1. TiCoGa₂, film, in (001) orientation,, ~9 Å thick, indexed on the ordered crystal's axes, outermost Ga replaced by Al: GGA-PBEsol electronic DOS in a window of about ±0.2 eV centered on the Fermi energy 0.475 states/eV per atom
2. Rh3Co7 (Amm2), (110) surface, 5.8 Å film: GGA-PBEsol electronic DOS in a window of about ±0.2 eV centered on the Fermi energy 1.124 states/eV per atom, spin polarization near the Fermi level -44.86 %, largest atomic spin magnetic moment 2.020 Bohr magnetons